Compound  Space group  Case  Functional  Electron work function [eV]
Nb5Mo  Cmmm  (010) surface, 6.8 Å film  PBEsol  4.62
V₃Cu(010)  Cmmm  slab thickness = 3.9 Å  r2SCAN+D3(BJ)  4.30